* formation of Zn(CH3CH)(C2H5) and NH3 from Zn(C2H5)2 and NH2 via gas-phase abstraction: transition-state theory with Eckart tunneling on ωB97M-V//ωB97X-D3(BJ) log10 per-collision reaction probability (HPL, 100 °C) -6.2, log10 per-collision reaction probability (HPL, 200 °C) -5.7, log10 per-collision reaction probability (HPL, 300 °C) -5.4, log10 per-collision reaction probability (HPL, 400 °C) -5.1
* addition reaction CrO2Cl2 + BCl3 → CrO(BCl2O)Cl3 in the gas phase: transition-state theory with Eckart tunneling on ωB97M-V//ωB97X-D3(BJ) (remark: not checked against measurements; part of the path wasn't followed, so the barrier may be higher; may be far slower at low pressure) log10 per-collision reaction probability (HPL, 100 °C) -15.4, log10 per-collision reaction probability (HPL, 200 °C) -13.4, log10 per-collision reaction probability (HPL, 300 °C) -12.1, log10 per-collision reaction probability (HPL, 400 °C) -11.1
* the gas-phase protolysis ScCp3 + CH3OH → Sc(CH3O)Cp2 + CpH: transition-state theory with Eckart tunneling on ωB97M-V//ωB97X-D3(BJ) (remark: this method missed its lab check on rates; overstated, as the saddle lies below the reactants) log10 per-collision reaction probability (HPL, 100 °C) -1.7, log10 per-collision reaction probability (HPL, 200 °C) -2.4, log10 per-collision reaction probability (HPL, 300 °C) -2.9, log10 per-collision reaction probability (HPL, 400 °C) -3.1
* gas-phase abstraction MoCp2Cl2 + CH3 → MoCp2Cl + CH3Cl: transition-state theory with Eckart tunneling on ωB97M-V//ωB97X-D3(BJ) (remark: not checked against measurements) log10 per-collision reaction probability (HPL, 100 °C) -11.4, log10 per-collision reaction probability (HPL, 200 °C) -9.9, log10 per-collision reaction probability (HPL, 300 °C) -9.0, log10 per-collision reaction probability (HPL, 400 °C) -8.3
* vapor-phase conversion of ZrH2Cl2 and SiH4 into ZrH3Cl and SiH3Cl by exchange of ligands: transition-state theory with Eckart tunneling on ωB97M-V//ωB97X-D3(BJ) (remark: not checked against measurements) log10 per-collision reaction probability (HPL, 100 °C) -19.0, log10 per-collision reaction probability (HPL, 200 °C) -15.9, log10 per-collision reaction probability (HPL, 300 °C) -13.9, log10 per-collision reaction probability (HPL, 400 °C) -12.5
* gas-phase protolysis WH2Cp2 + CH3SH → WH2(CH3S)Cp + CpH: transition-state theory with Eckart tunneling on ωB97M-V//ωB97X-D3(BJ) (remark: this method missed its lab check on rates; part of the path wasn't followed, so the barrier may be higher) log10 per-collision reaction probability (HPL, 100 °C) -26.7, log10 per-collision reaction probability (HPL, 200 °C) -22.2, log10 per-collision reaction probability (HPL, 300 °C) -19.2, log10 per-collision reaction probability (HPL, 400 °C) -17.1